Computed values

C2GeNb4Sb [P-6m2] by DFT-r2SCAN => ε″ (interband, 0.5 eV) 40, ε″ (interband, 0.75 eV) 34, ε″ (interband, 1 eV) 30, ε″ (interband, 1.25 eV) 36, ε″ (interband, 1.5 eV) 32, ε″ (interband, 2 eV) 21
HfNiSi2Zr [C2/m] by DFT-r2SCAN => ε″ (interband, 0.5 eV) 46, ε″ (interband, 0.75 eV) 32, ε″ (interband, 1 eV) 28, ε″ (interband, 1.25 eV) 23, ε″ (interband, 1.5 eV) 23, ε″ (interband, 2 eV) 21
GeNb2Se6 [C2/m] by r2SCAN+rVV10 => ε″ (interband, 0.5 eV) 9.7, ε″ (interband, 0.75 eV) 6.5, ε″ (interband, 1 eV) 9.7, ε″ (interband, 1.25 eV) 10, ε″ (interband, 1.5 eV) 13, ε″ (interband, 2 eV) 10
B6NbZr2 [P6/mmm] by DFT-r2SCAN => ε″ (interband, 0.5 eV) 32, ε″ (interband, 0.75 eV) 28, ε″ (interband, 1 eV) 21, ε″ (interband, 1.25 eV) 18, ε″ (interband, 1.5 eV) 13, ε″ (interband, 2 eV) 15